First-principles data

[DD-PBE0 on HSE06 geometries] 2H-AlN, C-C pair (C_N–C_N), charge +1, spin 1/2, about Cs symmetry, nucleus: Al with 3 N at 1.86 to 1.91 Å and 1 C at 2.16 Å, 2.16 Å from the atom with the most spin, mean of 2 alike (remark: this charge is never the stable one): ²⁷Al nuclear quadrupole coupling constant (NQCC) = 8.18 MHz, Voronoi spin population of the atom = 0.056 electrons